Within r²SCAN+rVV10, rhombohedral MoS2(0001) on top of rhombohedral AlF3(0001) is found to have an ideal work of separation (W_sep) of 0.172 J m-2, a closest atomic contact across the interface of 2.99 Å and an interface dipole of -0.0396 eV. α-GaF3(01-12) on top of rhombohedral InBO3(10-11) was studied in r²SCAN+rVV10, where its ideal work of separation (W_sep) equals 1.08 J m-2, its closest atomic contact across the interface equals 1.86 Å and its interface dipole equals 1.96 eV.